slab model of the orthorhombic Pca21 HfO2 (101) surface (free-standing, 8 cation layers), polar axis c, with 3 H2O taken up on each face per 36 Å² cell
functional: PBEsol on r2SCAN+rVV10 geometries
remark: not checked against measurements; it may have no barrier to the lower form; sensitive to the arrangement of H; only metastable
vacuum level difference between the polar faces (positive minus negative): -2.85 eV

slab model of the orthorhombic Pca21 ZrO2 (101) surface (free-standing, 8 cation layers), polar axis c, with 3 NH3 taken up on each face per 37 Å² cell
functional: PBEsol on r2SCAN+rVV10 geometries
remark: not checked against measurements; it may have no barrier to the lower form; sensitive to the arrangement of H; only metastable
vacuum level difference between the polar faces (positive minus negative): -1.73 eV